Computed values

AlNi₂Cu₃ (space group P6/mmm) by PBEsol -> formation enthalpy -0.01 eV per atom
ordered In₀.₃₇₅Ga₀.₆₂₅P (space group P3m1) by OFR2 (remark: doubtful: it includes the strain energy of another functional's geometry) -> formation enthalpy -0.36 eV per atom
In₆N₃PAs₂ (space group P31m) by r2SCAN+D3(BJ)+SOC -> formation enthalpy -0.02 eV per atom
W₃SSe₅ (space group P3m1) by r2SCAN+rVV10 -> formation enthalpy -0.39 eV per atom
InGaB3N5 (space group Cm) by PBEsol -> formation enthalpy -0.53 eV per atom
ordered Mg₀.₂₅Hg₀.₇₅S₀.₅Se₀.₅ (space group R3m) by r2SCAN+SOC (remark: doubtful: it includes the strain energy of another functional's geometry) -> formation enthalpy -0.43 eV per atom
LaRh₂B₂N (space group I4/mmm) by r2SCAN+D3(BJ)-ATM -> formation enthalpy -1.07 eV per atom
MgZr3C (space group Pm-3m) by HSE06 -> formation enthalpy -0.43 eV per atom
ordered MnS₀.₇₅Se₀.₂₅ (space group Cm) by LDA (remark: not the ground state; doubtful: it includes the strain energy of another functional's geometry) -> formation enthalpy 0.00 eV per atom
Ca₆Te₂Se₃ (space group C2/m) by r2SCAN -> formation enthalpy -1.90 eV per atom
Li₂ZnI₄ (space group Cmmm) by r2SCAN -> formation enthalpy -1.16 eV per atom
Zr₄CN₃ (space group P-3m1) by PET-OMat-S (machine-learned potential) -> formation enthalpy -1.52 eV per atom